DFT results

Formula, Symmetry, Functional, Result
Mg7ZnSeTe7, Pmm2, HSE06, mass density 3.898 g/cm^3; average nearest-neighbor distance 2.713 Å; cell parameter a 4.493 Å; b 8.999 Å; unit cell dimension c 12.72 Å; mean separation ⟨d⟩ between magnesium and its 4 closest neighbors 2.763 Å
monoclinic ordered SrNiSn₀.₅Si₁.₂₅Ge₀.₂₅, No. 8, r2SCAN, mass density 5.401 g/cm^3; average nearest-neighbor distance 2.579 Å; cell parameter a 8.815 Å; b 8.364 Å; unit cell dimension c 8.913 Å; lattice angle β of the conventional cell 104.3 deg
Nb6AsPS12, Pm, r2SCAN, mass density 4.672 g/cm^3; average nearest-neighbor distance 2.403 Å; cell parameter a 10.32 Å; b 3.456 Å; unit cell dimension c 11.05 Å; lattice angle β of the conventional cell 109.1 deg
Ru3PtZn, C2/c, r2SCAN, mass density 13.53 g/cm^3; average nearest-neighbor distance 2.619 Å; cell parameter a 4.691 Å; b 13.35 Å; unit cell dimension c 4.700 Å; lattice angle β of the conventional cell 109.9 deg